First-principles data

LC-ωPBE-D3(BJ)/SMD//B3LYP-D4 with no outer waters run on aqueous half-reaction [Cr(OH)2(H2O)4]⁺ + H⁺ + e⁻ ⇌ [Cr(OH)(H2O)4]⁺ + H2O (remark: the same calculation in ωB97M-V/SMD missed its lab check; the method's mean absolute error on like measurements is 0.44 V) finished: standard reduction potential vs SHE = 0.03 V
PBE0-D3(BJ)/SMD//B3LYP-D4 with no outer waters run on aqueous half-reaction [SeO2(OH)2] + 2 H⁺ + 2 e⁻ ⇌ [SeO(OH)2] + H2O (remark: the same calculation in ωB97M-V/SMD missed its lab check; the method's mean absolute error on like measurements is 0.38 V) finished: standard reduction potential vs SHE = 1.20 V